PET-OMAD-S+D3(BJ) (machine-learned potential) gives InHSe (P-1) (remark: doubtful: it relaxed to a cell whose proportions differ from the given one's by over 8%) a volume per atom of 21.7 Å³ per atom.
HSE06 predicts that CoNiSi2 (P21/m) (1 + 1 superlattice) has a calculated bandgap energy of 0.00 eV.
PBEsol gives rhombohedral Nb4C3 (R-3m) an E_f of -0.64 eV atom⁻¹.
MACE-MPA-0 (machine-learned potential) predicts that TlRbLi2TeSe (Pm) (2 + 2 superlattice) has a B_0 of 18 GPa.
r2SCAN gives LaZrCo2Ge2 (P-3m1) an a-axis lattice constant of 4.213 Å, a c of 7.173 Å, a density ρ of 7.430 g/cm3, an average nearest-neighbour interatomic distance of 2.592 Å and an average distance d_avg from Ge to the 4 nearest atoms of 2.521 Å.
r2SCAN gives orthorhombic BaAu2AlGa (Pmm2) (1/1 SL) (remark: doubtful: two programs disagree under PBEsol) a R(589 nm) of 64.25 %, a refractive index at a wavelength of 589 nm of 2.510 and an imaginary part of the refractive index at 193 nm of 1.849.
HSE06 predicts that ReSSe (F-43m) (remark: doubtful: it includes the strain energy of another functional's geometry) has an E_f of -0.55 eV atom⁻¹.
BEEF-vdW gives trigonal HfZrSe2Te2 (P-3m1) (2/2 SL) a density of states N(E) averaged over approximately E_F ± 0.4 eV of 0.247 states/eV per atom.